r2SCAN+rVV10 predicts that the band of the scissor of NH2 bonded to two Hf (2 modes per cell) at the reacting site after the step N-H* + HfCl4 → N-HfCl3* + HCl on monoclinic HfO2(001) after amination, bearing bridging NH2 at 3.8 nm⁻² and bridging OH at 3.8 nm⁻² (slab model with a cell area of 1.1 nm²) (remark: such values missed their lab check in r2SCAN+rVV10; the product may have lower forms) has an intensity-weighted centroid of the harmonic frequencies of 1569 cm^-1 and a harmonic frequency with H replaced by D of 1153 cm^-1. rev-vdW-DF2 gives the band of the C-C stretch of CH3 bonded to C (mixed with the rock of CH3 bonded to C; the 3rd highest in wavenumber of 3 such; 4 modes per cell) at the reacting site after the step Si-H* + Hf(NEt2)4 → Si-Hf(NEt2)3* + HNEt2 on Si(100)-(2×1), with one H on each dimer atom (1.2 nm² cell) (remark: the product may have lower forms) an intensity-weighted centroid of the harmonic frequencies of 887 cm^-1. r2SCAN+rVV10 predicts that the band of the rock of CH3 bonded to O (2 modes per cell) at the reacting site before the step OMe* + H* → MeOH (earlier: MeOH dissociates at a bond to H) on pristine Ir(111) (slab model with a cell area of 1.0 nm²) (remark: such values missed their lab check in r2SCAN+rVV10) has an intensity-weighted centroid of the harmonic frequencies of 1134 cm^-1 and a harmonic frequency with H replaced by D of 899 cm^-1. HSE06 at r2SCAN's lattice gives Be on Si's site next to interstitial F in 4H-SiC [P63mc] (4H polytype, charge 0, Cs symmetry, local vibrational mode: the only one) (remark: may lie within the host's longitudinal optical band) a harmonic wavenumber of 1014 cm^-1. r2SCAN+rVV10 gives the band of the bend of NH bonded to two Si (5 modes per cell) at the reacting site before the step N-H* + HfCl4 → N-HfCl3* + HCl on β-Si3N4(10-10) surface terminated with 4.5 NH2 and 4.5 NH per nm² (slab model with a cell area of 1.3 nm²) (remark: such values missed their lab check in r2SCAN+rVV10) an intensity-weighted centroid of the harmonic frequencies of 1168 cm^-1 and a harmonic frequency with H replaced by D of 973 cm^-1. r2SCAN+rVV10 gives the band of the antisymmetric deformation of CH3 bonded to Si (6 modes per cell) at the reacting site before the step O-SiMe3* + SiH2Cl2 → O-SiH2Cl* + SiMe3Cl (earlier: SiMe3(NMe2) binds at O-H and loses NMe2 as HNMe2) on α-cristobalite SiO2(101) with 4.9 single silanols per nm² (1.6 nm² cell) (remark: such values missed their lab check in r2SCAN+rVV10) an intensity-weighted centroid of the harmonic frequencies of 1455 cm^-1 and a harmonic frequency with H replaced by D of 1049 cm^-1. r2SCAN+rVV10 predicts that the band of the C-H stretch of CH3 bonded to Mo and Si (the 2nd highest in wavenumber of 3 such; one mode per cell) at the reacting site after the step SiHMe3 → SiMe3* + H* on bare Mo(110) (1.1 nm² cell) (remark: such values missed their lab check in r2SCAN+rVV10; the product may have lower forms) has a harmonic wavenumber of 2632 cm^-1, an anharmonicity-corrected wavenumber (Morse model) of 2502 cm^-1 and a harmonic frequency with H replaced by D of 1923 cm^-1. rev-vdW-DF2 predicts that the band of the antisymmetric Si-C stretch of CH3 bonded to Si (mixed with the rock of CH3 bonded to Si; 2 modes per cell) at the reacting site after the step Ge-H* + SiMe3(NMe2) → Ge-SiMe3* + HNMe2 on dimerized Ge(100) slab (2×1 reconstruction, one terminal H per dimer atom) (slab model with a cell area of 1.3 nm²) (remark: the product may have lower forms) has an intensity-weighted centroid of the harmonic frequencies of 676 cm^-1.